Calculated properties

r2SCAN meta-GGA run on Mg2Rh4GaSi [P4/mmm] finished: electronic DOS at the Fermi energy = 0.19 per eV per atom
r2SCAN meta-GGA run on RuIrZnSn [F-43m] finished: lightness in the CIE L*a*b* color space = 74, color coordinate a* = -5, CIE 1976 b* coordinate = 6, chroma C* = 8
r2SCAN meta-GGA run on ScMg3Cu8 [R3m] finished: elastic modulus c11 = 168 GPa, elastic modulus c12 = 82.5 GPa, elastic modulus c13 = 72.8 GPa, elastic modulus c33 = 177 GPa, elastic modulus c44 = 38.5 GPa, elastic modulus c14 = -13.1 GPa
r2SCAN meta-GGA run on TlY3O6 [R-3] finished: NN Y–O separation = 2.22 angstrom, NN Tl–O separation = 2.25 angstrom
r2SCAN meta-GGA run on Co13Ga3 [Amm2] finished: magnetic moment per atom = 1.34 μ_B/atom
r²SCAN+rVV10 run on Rb2NbCl6 [I4/mmm] finished: energy above the ground-state hull = 0.0 meV per atom, cohesive energy = 3.82 eV atom⁻¹, mass density = 3.20 g/cm³
r²SCAN+rVV10 run on Sr3Pd2Sb3 [Cmcm] finished: average interband ε₂ between 800 and 2500 nm = 11
r²SCAN+rVV10 shifted to the HSE06 gap run on Ba4BiTe2Br [I4/mmm] finished: theoretical offset of the absorption onset above the band gap = 0.06 eV, E_onset (direct absorption, α = 10/μm) = 2.23 eV, optical absorption coefficient for vertical transitions at a wavelength of 589 nm = 8.9 per μm, theoretical maximum power conversion efficiency of a 0.5 μm thick solar cell from direct absorption = 29.2 %